compound; space group; functional; Bi 6s contribution to N(EF) in states per eV per Bi atom; Bi 6p contribution to N(EF) in states per eV per Bi atom; Ni 3d contribution to N(EF) in states per eV per Ni atom; Te 5s contribution to N(EF) in states per eV per Te atom; Te 5p contribution to N(EF) in states per eV per Te atom
BiNi2Te3; P-3m1; r2SCAN+rVV10; 0.025; 0.72; 0.56; 0.037; 0.46